DFT results

Formula & Symmetry & Method & Remark & Result \\
\hline
KCdPO$_{4}$ & I$\bar{4}$, tetragonal & DFT (PBEsol) & doubtful & direction-averaged hole mass m$_{h}$ (harmonic mean) 6.098 m_e \\
Te3SeO8 & Ama2 & r2SCAN+D3(BJ) & doubtful & direction-averaged hole mass m$_{h}$ (harmonic mean) 1.372 m_e \\
LaPtSbO$_{6}$ & P312, trigonal & DFT (PBEsol) & doubtful & direction-averaged hole mass m$_{h}$ (harmonic mean) 2.321 m_e \\
ordered Mg$_{0.5}$Cd$_{0.25}$Zn$_{0.25}$Se$_{0.5}$S$_{0.5}$ & Amm2, orthorhombic & DFT (PBEsol) & - & direction-averaged hole mass m$_{h}$ (harmonic mean) 0.432 m_e; isotropic shear modulus μ (Hill approximation) 18.67 GPa; Hill Young's modulus E$_{H}$ 50.46 GPa; ω$_{max}$(Γ) of the simulation cell 347.2 cm^-1; formation energy referenced to the Amm2 phases of Mg$_{2}$CdZnSe$_{4}$ and Mg$_{2}$CdZnS$_{4}$ 7.489 meV atom⁻¹; Poisson's ratio (Voigt–Reuss–Hill average) 0.351 \\